DFT results

Co at the coincidence interface of Rh(111) with TiN(001) (one solute atom per 1.00 nm², matched at 16:11 surface cells, rotated by 4.3°, TiN strained by 2.4% and -0.8%) was studied in PBEsol (remark: the same calculation in r2SCAN missed its lab check; an idealized interface, with no sites tried inside the TiN), where its Rice-Wang embrittlement energy per solute atom, signed negative for embrittlers and positive for cohesion enhancers, solute ending up on the TiN fracture surface equals 2.91 eV.

Within RPBE, interstitial N at the metastable form of the coincidence interface of tetragonal MoSi2(110) with O-terminated α-quartz SiO2(0001) (Γ = 1/1.59 atoms/nm², 9:7 interface supercell, twisted by 19°, SiO<sub>2</sub> lattice strained 4.4% and 4%) (remark: the same calculation in r2SCAN missed its lab check; an idealized interface, with no sites tried inside the SiO2; the partner has distorted; the clean interface may be only metastable; the fracture surfaces are metastable; the conductor would break within itself first; the bare oxygen-rich face may have a lower form) is found to have a Rice-Wang embrittlement energy per solute atom, signed negative for embrittlers and positive for cohesion enhancers, solute ending up on the MoSi<sub>2</sub> fracture surface of 0.55 eV.

Br segregated at the Σ3 (111)[1-10] symmetric tilt grain boundary in fcc Cu (solute coverage of one atom per 0.66 nm²) was studied in RPBE (remark: only its sign in r2SCAN was checked against measurements), where its Rice-Wang change in cleavage work per impurity atom (negative when embrittling), impurity at its minimum-energy site on either cleaved surface equals -3.72 eV.

Within r2SCAN, interfacial Mo at coincident Cu(111)/Ru(0001) (area per solute 0.72 nm², surface cell ratio 13:12, relative rotation 16.1°, residual Ru strain -2.7% / -2.7%) (remark: this method missed its lab check; an idealized interface, with no sites tried inside the Ru; the conductor would break within itself first) is found to have a Δ(2γ_int) per solute atom in the Rice-Wang model, solute on the Ru fracture surface (negative = embrittling) of 0.57 eV and a Δ(2γ_int), solute on the Ru fracture surface of 0.13 J m⁻².